First-principles data

| crystal | space group | theory | result |
|---|---|---|---|
| Sc2MgO | R-3m | phonons alone in r2SCAN, at 300 K | electron λ_mfp (300 K, r2SCAN, any SOC correction applied) 4.6 nm; electron-phonon resistivity ρ_e-ph at T = 300 K 49.83 μΩ cm |
| Lu2BC2 | I4/mmm | the Boltzmann equation for a metal (on r2SCAN's electron-phonon coupling, with PBEsol's spin-orbit correction) | electron λ_mfp (300 K, r2SCAN, any SOC correction applied) 7.1 nm; r2SCAN electron-phonon resistivity at 300 K, SOC-corrected where applicable 22.52 μΩ cm; r2SCAN Drude scattering time τ of electrons at 300 K, including any SOC correction 12.8 fs; resistivity anisotropy ρ_max/ρ_min 3.12; lowest principal resistivity ρ_min at 300 K (phonon scattering only) 12.32 μΩ cm |
| KAg4In8 | I4/mmm | phonons alone in r2SCAN, at 300 K | electron λ_mfp (300 K, r2SCAN, any SOC correction applied) 7.0 nm; r2SCAN electron-phonon resistivity at 300 K, SOC-corrected where applicable 25.46 μΩ cm |
| BaAg2Au4 | I4/mmm | the Boltzmann equation for a metal (on r2SCAN's electron-phonon coupling, with PBEsol's spin-orbit correction) | electron λ_mfp (300 K, r2SCAN, any SOC correction applied) 7.1 nm; r2SCAN electron-phonon resistivity at 300 K, SOC-corrected where applicable 27.31 μΩ cm; r2SCAN resistivity of a square wire of width 8 nm at 300 K, including any spin-orbit correction 45.7 μΩ cm; Drude scattering time τ at 300 K 8.9 fs; resistivity along the most resistive direction divided by that along the least resistive (r²SCAN, any spin-orbit correction included) 2.14; r2SCAN electron-phonon resistivity at 300 K in the lowest-resistivity direction, including any SOC correction 22.46 μΩ cm |
| NbV2C2 | R-3m | phonons alone in r2SCAN, at 300 K | electron λ_mfp (300 K, r2SCAN, any SOC correction applied) 6.7 nm; electron-phonon resistivity ρ_e-ph at T = 300 K 17.08 μΩ cm |
| Sr3Ta4O12 | Im-3 | the Boltzmann equation for a metal (on r2SCAN's electron-phonon coupling, with PBEsol's spin-orbit correction) | electron λ_mfp (300 K, r2SCAN, any SOC correction applied) 15.0 nm; electron-phonon resistivity ρ_e-ph at T = 300 K 15.60 μΩ cm; r2SCAN resistivity of a square wire of width 8 nm at 300 K, including any spin-orbit correction 32.9 μΩ cm; r2SCAN Drude scattering time τ of electrons at 300 K, including any SOC correction 23.3 fs; resistivity along the most resistive direction divided by that along the least resistive (r²SCAN, any spin-orbit correction included) 1.00; r2SCAN electron-phonon resistivity at 300 K in the lowest-resistivity direction, including any SOC correction 15.60 μΩ cm |
| CuAsSe | Pmn21 | phonons alone in r2SCAN, at 300 K | electron λ_mfp (300 K, r2SCAN, any SOC correction applied) 6.1 nm; r2SCAN electron-phonon resistivity at 300 K, SOC-corrected where applicable 36.93 μΩ cm |
| C49 hafnium digermanide | - | the Boltzmann equation for a metal (on r2SCAN's electron-phonon coupling, with PBEsol's spin-orbit correction) | electron λ_mfp (300 K, r2SCAN, any SOC correction applied) 9.3 nm; r2SCAN electron-phonon resistivity at 300 K, SOC-corrected where applicable 29.34 μΩ cm; r2SCAN resistivity of a square wire of width 8 nm at 300 K, including any spin-orbit correction 42.9 μΩ cm; r2SCAN Drude scattering time τ of electrons at 300 K, including any SOC correction 13.0 fs; resistivity anisotropy ρ_max/ρ_min 3.10; lowest principal resistivity ρ_min at 300 K (phonon scattering only) 22.61 μΩ cm |
| CaNi2GeAs | I4mm | phonons alone in r2SCAN, at 300 K | electron λ_mfp (300 K, r2SCAN, any SOC correction applied) 4.6 nm; r2SCAN electron-phonon resistivity at 300 K, SOC-corrected where applicable 29.57 μΩ cm |
| ordered Hf0.5Zr0.5Ge2 | Amm2 | the Boltzmann equation for a metal (on r2SCAN's electron-phonon coupling, with PBEsol's spin-orbit correction) | electron λ_mfp (300 K, r2SCAN, any SOC correction applied) 9.4 nm; electron-phonon resistivity ρ_e-ph at T = 300 K 29.54 μΩ cm; r2SCAN resistivity of a square wire of width 8 nm at 300 K, including any spin-orbit correction 43.3 μΩ cm; r2SCAN Drude scattering time τ of electrons at 300 K, including any SOC correction 13.3 fs; resistivity along the most resistive direction divided by that along the least resistive (r²SCAN, any spin-orbit correction included) 3.55; r2SCAN electron-phonon resistivity at 300 K in the lowest-resistivity direction, including any SOC correction 22.16 μΩ cm |
| Y6N5F | C2/m | phonons alone in r2SCAN, at 300 K | electron λ_mfp (300 K, r2SCAN, any SOC correction applied) 10.5 nm; electron-phonon resistivity ρ_e-ph at T = 300 K 18.44 μΩ cm |
| Nb2CdC | P6_3/mmc | phonons alone in r2SCAN, at 300 K | electron λ_mfp (300 K, r2SCAN, any SOC correction applied) 6.0 nm; electron-phonon resistivity ρ_e-ph at T = 300 K 50.19 μΩ cm |
| Zr3Te2 | I4/mmm | the Boltzmann equation for a metal (on r2SCAN's electron-phonon coupling, with PBEsol's spin-orbit correction) | electron λ_mfp (300 K, r2SCAN, any SOC correction applied) 6.7 nm; r2SCAN electron-phonon resistivity at 300 K, SOC-corrected where applicable 51.52 μΩ cm; r2SCAN resistivity of a square wire of width 8 nm at 300 K, including any spin-orbit correction 56.4 μΩ cm; r2SCAN Drude scattering time τ of electrons at 300 K, including any SOC correction 11.2 fs; resistivity anisotropy ρ_max/ρ_min 13.21; lowest principal resistivity ρ_min at 300 K (phonon scattering only) 35.64 μΩ cm |
| Mg2PtSi | P6_3/mmc | the Boltzmann equation for a metal (on r2SCAN's electron-phonon coupling, with PBEsol's spin-orbit correction) | electron λ_mfp (300 K, r2SCAN, any SOC correction applied) 16.1 nm; r2SCAN electron-phonon resistivity at 300 K, SOC-corrected where applicable 13.66 μΩ cm; r2SCAN resistivity of a square wire of width 8 nm at 300 K, including any spin-orbit correction 21.1 μΩ cm; r2SCAN Drude scattering time τ of electrons at 300 K, including any SOC correction 19.1 fs; resistivity anisotropy ρ_max/ρ_min 10.23; lowest principal resistivity ρ_min at 300 K (phonon scattering only) 9.55 μΩ cm |
| YC | C2/m | phonons alone in r2SCAN, at 300 K | electron λ_mfp (300 K, r2SCAN, any SOC correction applied) 3.6 nm; r2SCAN electron-phonon resistivity at 300 K, SOC-corrected where applicable 60.22 μΩ cm |
| Y6CN2 | C2/m | phonons alone in r2SCAN, at 300 K | electron λ_mfp (300 K, r2SCAN, any SOC correction applied) 4.7 nm; electron-phonon resistivity ρ_e-ph at T = 300 K 49.81 μΩ cm |